First-principles data

the gas-phase dissociative ionization e⁻ + Te(NH2) → Te + NH2⁺ + 2 e⁻
functional: ωB97M-V//ωB97X-D3(BJ)
remark: not checked against measurements
thermochemical onset at 0 K: 13.35 eV

clean Ge(001)-2×1, with its top layer of Si, reaction Si2H6(g) → SiH3* + SiH3* (dissociative adsorption; the two halves go to the two atoms of one dimer) at whichever two nearby dimer atoms give the lowest path (bare Si and bare Si), 2.56 nm² cell
functional: transition-state theory on rev-vdW-DF2//r2SCAN+rVV10
remark: r2SCAN+rVV10 missed its lab check on barriers; a lower path may exist
base-10 logarithm of the per-site rate (s⁻¹, per free site) of barrier crossing from the gas at 1 Torr and 300 °C: 0.1
base-10 logarithm of the per-site rate (s⁻¹, per free site) of barrier crossing from the gas at 1 Torr and 400 °C: 0.3
base-10 logarithm of the per-site rate (s⁻¹, per free site) of barrier crossing from the gas at 1 Torr and 500 °C: 0.5
log10[k(300 °C)/s⁻¹], starting from the adsorbed state: 6.5
log10[k(400 °C)/s⁻¹], starting from the adsorbed state: 7.3
log10[k(500 °C)/s⁻¹], starting from the adsorbed state: 8.0

the gas-phase reaction Ni(MeCp)2 + H2 → Ni(MeCp)H + MeCpH
functional: r2SCAN-D4//PBE0-D3(BJ)
remark: not checked against measurements
enthalpy of reaction at 298 K: 162.6 kJ mol⁻¹

a-InGaZnO (In:Ga:Zn = 5:1:3), O atom (neighbours In at 2.10 Å (which has 5 O), In at 2.11 Å (6 O), In at 2.15 Å (6 O)), non-defective cell, melt-quench realization 1
functional: HSE06 ΔSCF on r2SCAN geometries
remark: not checked against measurements; a learned potential made the glass
core-electron binding energy shift ΔCEBE of O 1s from the O mean in the defect-free film: -0.60 eV